DFT results

r2SCAN meta-GGA predicts that a Zn atom (bonded to 4 O; 3.52 Å from the defect) at an O vacancy (charge +2; the missing O was bonded to 1 In and 2 Ga; nearest metals In at 2.5 Å, Ga at 2.6 Å, Ga at 2.8 Å, Zn at 3.3 Å and Zn at 3.3 Å) in amorphous InGaZnO4 of low density (4.75 g/cm³) (remark: such values missed their lab check; a learned potential made the glass) has a C_Q(⁶⁷Zn) of 45.4 MHz and an EFG asymmetry parameter η of 0.59.